At the LAK on r2SCAN geometries level, an O atom (bonded to 2 In and 1 Zn; 3.01 Å from the defect) at interstitial H (charge -1; as H on metal; nearest metals Zn at 1.6 Å, Zn at 1.7 Å, In at 3.3 Å, Zn at 3.4 Å and Zn at 3.4 Å) in InGaZnO4 in a low-density amorphous state at 5.24 g/cm³ (remark: such values missed their lab check; a learned potential made the glass; usually not the lowest form at this charge) shows a quadrupole coupling C_Q of ¹⁷O of 4.25 MHz.